Task: estimate the DFT-HSE06 result for rhombohedral ordered AlP₀.₅Sb₀.₅ (R3m, no. 160) ((101̄0) biaxial strain, ε = -3%).
Answer: calculated band gap 0.7 eV

Q: What does r2SCAN+D4 give for CsRb4Cl5 (Immm)?
A: The calculated band gap is 5.5 eV.

Q: What does optB88-vdW give for ZrTi2Pt3GeSi2 (Cm)?
A: The calculated band gap is 1.0 eV.

Task: estimate the HSEsol result for rhombohedral Hf₂V₃Co (R3̄m, no. 166).
Answer: calculated band gap 0.0 eV

Q: What does GW (G₀W₀@r2SCAN) give for monoclinic NaIn₂GaBr₄ (P2/m, no. 10) (lattice parameters set to NaIn₂GaI₄ values)?
A: The calculated band gap is 3.5 eV.

Task: estimate the HISS result for tetragonal KAu₂P₂ (I4/mmm, no. 139) (lattice parameters set to KRh₂P₂ values).
Answer: calculated band gap 0.0 eV

Q: What does HSE12s+SOC give for tetragonal ordered Ta₀.₅Nb₁.₅Se (P4mm, no. 99) ((001) biaxial strain, ε = -1.5%)?
A: The calculated band gap is 0.0 eV.

Q: What does DFT-HSE06 give for monoclinic MgHg₃S₂Te₂ (Pm, no. 6) ((001) biaxial strain, ε = +1.6%)?
A: The calculated band gap is 0.5 eV.

Task: estimate the DD-r2SCANH result for monoclinic ordered HgBr₁.₅I₀.₅ (Cm, no. 8) (at 0.5 GPa).
Answer: calculated band gap 3.7 eV

Task: estimate the DFT-r2SCAN result for trigonal MgCd₄Hg₃Se₈ (P3m1, no. 156) (lattice parameters set to MgCd₄Hg₃S₈ values).
Answer: calculated band gap 0.5 eV

Task: estimate the DD-PBE0 result for monoclinic Li₂AlGaI₈ (C2, no. 5) (+1.5% strain along [001], no Poisson relaxation).
Answer: calculated band gap 4.9 eV

Task: estimate the DD-r2SCANH+SOC result for Ba3As2O8 (R-3m).
Answer: calculated band gap 8.0 eV